First-principles data

Calculations on Mg_Ni substitution at the Σ3 (112)[1-10] STGB in CsCl-type NiAl (1.24 solute atoms per nm²) with r2SCAN yield a d_min(Mg-Ni) of 2.44 angstrom, a d_min(Mg-Al) of 2.58 angstrom and a segregation-induced normal expansion of the grain boundary, relative to the undecorated boundary of 0.05 angstrom.